DFT results

When a chromium atom occupying a platinum lattice site (Cr(Pt)) in a sheet of MnPt3O8 (substituted fraction x = 1/9) is calculated with r2SCAN, the lattice constant a is 6.072 Å, the height between the outermost atoms is 1.960 Å, the mean distance from the doped site to its 6 nearest neighbours is 1.948 Å and the change in area per atom is -1.181 %.
When a cobalt atom occupying a ruthenium lattice site (Co(Ru)) (next to 4 Al and 4 Ti) in Ti2Ru3IrAl2 (P4/mmm, No. 123) (substituted fraction x = 1/12) is calculated with LDA (remark: doubtful: it includes the strain energy of another functional's geometry), the substitution energy is 0.22 eV.